HSE06 predicts that Zn4SSe3 (P3m1) has a calculated largest gap near EF of 2.448 eV and a calculated energy separation between the highest filled and lowest empty states of 2.448 eV.

TM gives the Bi_Sn defect (site 2 of 3) in HfSn3S5Se3 (Pm) (1 in 9) (remark: doubtful) a total magnetic moment per cell of 0.499 μB and a largest atomic spin magnetic moment of 0.045 μB.

SevenNet-0 (machine-learned potential) predicts that the Ga_B defect in LiSrBO3 (P2_1/c) (1 in 4) has a substitutional energy of 3.62 eV.

r2SCAN predicts that the Co_Mn defect (site 2 of 2) in α-MnMoO4 (C2/m) (1 in 4) (remark: not the ground state) has a lattice constant a of 10.36 angstrom, a lattice parameter b of 9.451 angstrom, a lattice constant c of 7.114 angstrom, an average of the 6 shortest interatomic distances from the doping site of 2.097 angstrom and a relative change in mean atomic volume of -1.707 %.

PBEsol predicts that Cr substituting for In (6-fold site) in In3S4 (I41/amd) (1 in 12) has a D(E) averaged from about 0.4 eV below to about 0.4 eV above EF of 0.243 states/eV per atom, a spin polarization ratio near the Fermi energy of -18.55 %, a total magnetic moment per cell of 2.525 μB and a largest atomic spin magnetic moment of 2.386 μB.

HSE12s predicts that the neutral V_Al defect in Ag5Al (P4/mmm) (24-atom cell) (remark: doubtful) has a D(E) averaged from about 0.4 eV below to about 0.4 eV above EF of 0.269 states/eV per atom.

PBEsol gives the Ga_In defect (site 1 of 6) in In3P2Sb (Cm) (1 in 18) a substitutional energy of 0.00 eV.

LDA gives a vacancy-ordered double perovskite Rb2ZrCl6(111) slab (5.8 Å film) (remark: doubtful: it includes the strain energy of another functional's geometry) a γ_surf of 0.16 J/m².

PBEsol predicts that a CsBr3(001) slab (Pnma) (14.3 Å film) has an electron affinity χ of 4.13 eV.

optB86b-vdW predicts that a Rh5InAl4(101) slab (P4/mmm) (8.7 Å film) (remark: doubtful: it includes the strain energy of another functional's geometry) has a γ_surf of 2.59 J/m².

Measurements on undoped LiNbO3 (trigonal, R3c) find a band gap of 4.0 eV. AM05 predicts that Te substituting for Nb in ferroelectric LiNbO3 (R3c) (12.5% Te) has a calculated largest gap near EF of 1.855 eV and a calculated energy separation between the highest filled and lowest empty states of 0.000 eV.

rev-vdW-DF2 gives an AgAs2(001) slab (P2_1/c) (3.9 Å film) a vacuum work function of 4.89 eV.